{"formula": "Hf4InZn3", "sg": "Pmmm", "xc": "r2SCAN", "n(Hf 5d) per atom summed over filled states": 3.4, "occupied Hf 5d band center relative to the Fermi level [eV]": -1.83, "n(Zn 3d) per atom summed over filled states": 9.9, "occupied Zn 3d band center relative to the Fermi level [eV]": -7.26, "n(In 5s) per atom summed over filled states": 1.1, "occupied In 5s band center relative to the Fermi level [eV]": -6.55}
{"formula": "CoPdSe4", "sg": "P2/m", "xc": "r2SCAN+rVV10", "C44 [GPa]": 42.0, "C55 [GPa]": 14.4, "C66 [GPa]": 27.1, "C15 [GPa]": 3.7, "C25 [GPa]": -3.5, "C35 [GPa]": 24.0}